Simulation summary

Q: What does r²SCAN+rVV10 give for LaSbSe (P4/nmm, No. 129)?
A: The abs. cross section per particle volume (small sphere in water, 700–1350 nm) is 7.1 μm²/μm³.

Task: estimate the r²SCAN result for Ni3Pt2 (R-3m, No. 166).
Answer: abs. cross section per particle volume (small sphere in water, 400–700 nm) 14 μm²/μm³ and abs. cross section per particle volume (small sphere in water, 700–1350 nm) 2.8 μm²/μm³